Compound; Space group; Theory; Hole eff. mass (directional harmonic avg.) [mₑ]
ordered Mg₀.₃₇₅Zn₀.₆₂₅O; #156; PW91; 0.945